Computed values

With DFT (LDA), we obtain for a (010)-oriented film of RbAg2Cl3 (around 8 Å in thickness, indices relative to the ordered structure's axes) an electron affinity of 3.86 eV.

With HSE12, we obtain for a 2D sheet of ScSiSe3 (R-3, #148) (1L) an electron affinity of 4.50 eV.

With hybrid DFT (HSE06), we obtain for a 2D sheet of YGaI4 (C2/m, #12) (1L) an electron affinity of 3.64 eV.

With r2SCAN+rVV10, we obtain for a (0 1 0)-oriented surface of ordered Mg0.5Zn0.5Se (Pna21, #33) (8.2 Å thick film) an electron affinity of 3.30 eV.

With DFT (r2SCAN), we obtain for a (1 0 0)-oriented surface of perovskite GdTiO3 (8.4 Å thick film) (remark: doubtful) an electron affinity of 3.19 eV.

Calculations on a (0 0 1)-oriented surface of K2OsBr6 (potassium hexabromoosmate(IV)) (C2/m, #12) (5.9 Å thick film) with DFT (r2SCAN) yield an electron affinity of 5.06 eV.

Calculations on a (1 0 0)-oriented surface of MgZn2Se2Te (Imm2, #44) (6.2 Å thick film) with HISS yield an electron affinity of 3.13 eV.

Calculations on a 2D sheet of Pt3PdS8 (R-3m, #166) (1L) with HSE06+D3 yield an electron affinity of 4.92 eV.

With sX-LDA, we obtain for a (0 1 0)-oriented surface of ordered Mg0.5Cd0.5S0.75Se0.25 (Cm, #8) (6.2 Å thick film) an electron affinity of 3.72 eV.

Calculations on the (010) surface of Cd3HgSe4 (Pmn21) (14.9 Å film) with hybrid DFT (HSE06) yield an electron affinity of 4.60 eV.

With r2SCAN+D3(BJ), we obtain for a (1 0 0)-oriented surface of Rb2PdH4 (P42/mnm, #136) (5.8 Å thick film) an electron affinity of 1.10 eV.

Calculations on a (0001)-oriented surface of hexagonal gadolinium(III) oxide (5.8 Å thick film) with DFT (PBEsol) yield an electron affinity of 2.92 eV. Experimentally, Gd2O3 (Ia-3) has an electron affinity of 2.5 eV.

Calculations on a (1 0 0)-oriented surface of ordered Sn0.2Ge0.4Si0.4 (C2/m, #12) (H-terminated 10.1 Å slab) with hybrid DFT (HSE06) yield an electron affinity of 3.46 eV.

With BEEF-vdW, we obtain for Va(P)^{0} (site 4 of 5) in a sheet of AsP5 (30-atom simulation cell) (remark: doubtful) an electron affinity of 4.96 eV.

Calculations on a 2D sheet of Sb2AsSe2 (C2/m, #12) (1L) with PBEsol+D3(BJ) yield an electron affinity of 3.42 eV.

Calculations on a (11-20)-oriented surface of AuCuGa2O4 (P-6m2, #187) (7.5 Å thick film) with hybrid DFT (HSE06) yield an electron affinity of 3.71 eV.

Calculations on a (1 1 0)-oriented surface of Na3LiWO5 (P-1, #2) (8.7 Å thick film) with GAM yield an electron affinity of 1.37 eV.

With r2SCAN+D3(BJ), we obtain for a 2D sheet of HfNAt (Pmmn, #59) (1L) an electron affinity of 3.74 eV.

With vdW-DF-cx, we obtain for a (1 1 0)-oriented surface of ordered Cd0.5Zn0.5S (I-42d, #122) (4.0 Å thick film) an electron affinity of 3.30 eV.

Calculations on a (10-11)-oriented surface of Sc2Te3 (scandium sesquitelluride) (R-3c, #167) (8.9 Å thick film) with hybrid DFT (HSE06) yield an electron affinity of 4.09 eV.

With DFT (r2SCAN), we obtain for a (1 0 0)-oriented surface of ordered Rb0.5Li0.5Cl (P4/nmm, #129) (4.7 Å thick film) an electron affinity of 1.08 eV.

Calculations on a (0 1 0)-oriented surface of BaYNO (Pca21, #29) (8.4 Å thick film) with r2SCAN+rVV10 yield an electron affinity of 0.89 eV.

With r2SCAN+D3(BJ)-ATM, we obtain for a (1 0 0)-oriented surface of VAlO3 (P21/m, #11) (9.8 Å thick film) (remark: not the ground state) an electron affinity of 4.09 eV.

Calculations on Sb(S) (site 3 of 7) in a sheet of ordered WS1.4Se0.6 (1 out of 14) with DFT (PBEsol) yield an electron affinity of 5.25 eV.